First-principles data

Task: estimate the scalar-relativistic ωB97M-V result for a pair of neutral Li and S atoms in vacuum (lowest-energy electronic solution found, vs. two non-interacting atoms) (remark: not checked against measurements).
Answer: interatomic potential at 0.05 Å 9863.5 eV, interatomic potential at 0.07 Å 6308.6 eV, interatomic potential at 0.1 Å 3764.4 eV, interatomic potential at 0.125 Å 2651.7 eV, interatomic potential at 0.15 Å 1962.4 eV and interatomic potential at 0.2 Å 1197.9 eV

Task: estimate the GGA-PBEsol result for the band of the O-H stretch of OH bonded to Ge (4 modes per cell) on Ge(100)-(2×1), with one OH and one H on each dimer, and every OH on the same side of the row (1.3 nm² cell) (remark: not checked against measurements).
Answer: infrared intensity I⊥ (per cell, field perpendicular to the surface plane) 66 km/mol

Q: What does ωB97M-V//ωB97X-D3(BJ) give for the gas-phase dissociation RuCpEt(CO)2⁺ → RuCp(CO)2 + C2H5⁺ (remark: not checked against measurements)?
A: The D(0 K) is 2.60 eV.

Task: estimate the HSE06 on r²SCAN+rVV10 geometries result for La in place of Hf at the 180° domain wall on (010) in polar orthorhombic (Pca21) Hf0.5Zr0.5O2 (with the tetragonal pattern kept and the polar layers in register, cations ordered in planes that alternate along c, charge -1, defect at (0, 0, 0) of the non-polar parent's cell, one defect per 53 Å² of wall, wall moving with oxygen staying in its cation tetrahedron) (remark: not checked against measurements; the wall slides freely from some places; a well on the path isn't counted; uncorrected for its images' field, which can attract the wall).
Answer: highest overall energy barrier for domain-wall motion past the defect in the easier direction 0.330 eV and Ea for domain-wall motion past the defect (overall, hard direction) 0.483 eV

Q: What does PBEsol ΔSCF on r²SCAN+rVV10 geometries give for an O atom (bonded to C and Hf; one of 3 alike) of intact adsorbed Hf(OMe)4 on non-crystalline SiO2 carrying 4.1 OH per nm² of surface (at a coverage of 0.69/nm²) (remark: its lab check passed, but had no case like this; one small patch, and a learned potential made the glass; the surface is metastable, as it has a lower form)?
A: The O 1s core-electron binding energy (CEBE) from the adsorbate-free substrate's vacuum level on a scale anchored to one measured line is 536.86 eV and the O 1s binding energy shift relative to the substrate peak is -1.30 eV.

Q: What does HISS give for oxygen vacancy near the a-Al2O3/a-InGaZn4O7 interface (1.4 Å from interface 2 in a-InGaZn4O7, coordinated by 2 In and 2 Zn) (remark: one site in one model; the glass itself may hold the carrier; not converged with the cell's size; a lower structure may be missing; the same calculation in HSE06 missed its lab check)?
A: The (+2/0) charge transition level above the a-InGaZn4O7 VBM is 2.96 eV.

Task: estimate the PBEsol at r²SCAN's lattice result for a pair made of substitutional B on the C site and Si on the C site in 4H-silicon carbide (polytype 4H, defect charge +1, local symmetry C1).
Answer: interatomic distance d_B–Si from the defect B, averaged over 3 adjacent Si atoms 1.942 Å

Q: What does RPBE on r²SCAN+rVV10 geometries give for lone Cd atom on a substrate-free pristine hexagonal bilayer SiO2 membrane (remark: the same calculation in r2SCAN+rVV10 missed its lab check)?
A: The Eb at the lowest-energy site, relative to the free atom (positive = bound) is -0.15 eV and the energy at the penetration transition state, referenced to the free atom is 2.48 eV.

Q: What does r²SCAN give for a Hf atom (bonded to 6 O at 1.99 to 2.31 Å; 3.1 Å into the monoclinic HfO2(010) from the electrode's outer plane) in a stack of monoclinic HfO2(010) between W(110) electrodes (remark: one small model of the interface)?
A: The Bader partial charge q of hafnium (ground state) is 2.59 e and the on-site electron population difference, core-hole state minus ground state, in bands within ~1 eV of EF is 0.42.

Q: What does rev-vdW-DF2 give for monolayer SnSe2 on monolayer GaSe in antiparallel AbbA BaC stacking (sites labeled bottom to top, uppercase for anions and lowercase for cations, strained to the same lattice parameter) (remark: not checked against measurements)?
A: The calculated band-gap energy is 0.46 eV.

Q: What does r²SCAN ΔSCF on r²SCAN+rVV10 geometries give for an O atom (bonded to Mo, and to 2 Ru of the surface) of intact adsorbed MoO2Cl2 on Ru(0001) with a quarter monolayer of atomic oxygen adsorbed at hcp hollows in a (2×2) arrangement (at a coverage of 0.99/nm²) (remark: its lab check passed, but had no case like this; at best metastable, as a reacted form is lower)?
A: The BE(O 1s) relative to the Fermi edge with single-line experimental calibration is 529.80 eV.

Q: What does HSE06 ΔSCF on r²SCAN+rVV10 geometries give for a Cl atom (bonded to Hf; accepting an H bond from O) of intact adsorbed HfCp2Cl2 on amorphous Al2O3 with 7.2 OH per nm² (coverage 0.90 per nm²) (remark: its lab check passed, but had no case like this; one small patch, and a learned potential made the glass; the surface is metastable, as it has a lower form)?
A: The Cl 2p3/2 core-electron binding energy (CEBE) from the adsorbate-free substrate's vacuum level on a scale anchored to one measured line is 203.05 eV.